First-principles data

freestanding (001)-oriented Hf₀.₅Zr₀.₅O₂ thin film 6 cation layers thick, cut from the ferroelectric orthorhombic Pca2_1 phase, polar axis c, Hf and Zr in alternate planes, with 1 × (O replaced by NH) on each face per 26 Å² cell, faces named by its polarization as cut / LDA on r2SCAN+rVV10 geometries (remark: not checked against measurements; the film left that phase as it relaxed, and what it became depends on the search; rough, as the bare film leaves this phase) / energy change from the bare film (per O replaced by NH, taking up NH3 and giving off H2O, negative if favorable): 1.075 eV
freestanding (011)-oriented HfO₂ thin film 8 cation layers thick, cut from the ferroelectric orthorhombic Pca2_1 phase, polar axis ∥ c, 1 × (O → N at the P+ surface, O → F at the P− surface)/37 Å² / r2SCAN+rVV10 (remark: not checked against measurements; the bare film is only metastable) / energy change from the bare film (per pair of charges put on the faces, taking up HF and NH3 and giving off H2O, negative if favorable): -0.107 eV / change in ionisation energy from the bare film (from the bulk band edge, mean of both faces): 0.20 eV
freestanding (101)-oriented ZrO₂ thin film 8 cation layers thick, cut from the ferroelectric orthorhombic Pca2_1 phase, c-axis polarization, 37 Å² cell, 1 H₂O added to each surface, 1 H⁺ relocated from the positively poled to the negatively poled surface / LDA on r2SCAN+rVV10 geometries (remark: not checked against measurements; the bare film is only metastable) / energy change from the bare film (per cell, taking up H2O, negative if favorable): -5.251 eV